When Ge7Si (space group P3m1) (under uniaxial strain of -0.75% in the [11-20] direction) is calculated with DFT (PBEsol), the lowest optical phonon at the zone centre (negative if imaginary) is 48.03 cm⁻¹.
We ran SevenNet-0 (machine-learned potential) on Ba2CaO9Ti3 (space group P4/mmm) (+1.5% biaxial strain parallel to (001)) and found that its volume is 12.9 Å³/atom.
When RuSe2 (space group Pnnm) (at the lattice parameters of FeSe2) is calculated with PET-MAD-S 1.6 (machine-learned potential), the lowest optical phonon at the zone centre (negative if imaginary) is 145.5 cm⁻¹.
When BiF6Tl3 (space group Fm-3m) is calculated with DFT (PBE), the formation energy is -1.94 eV/atom.